First-principles data

Sc2ZrTiP4 (P2/m, No. 10) / DFT (r2SCAN) / volume: 17.8 Å³ per atom
TiMn3P2 (C2/m, No. 12) / DFT (r2SCAN) / volume: 12.9 Å³ per atom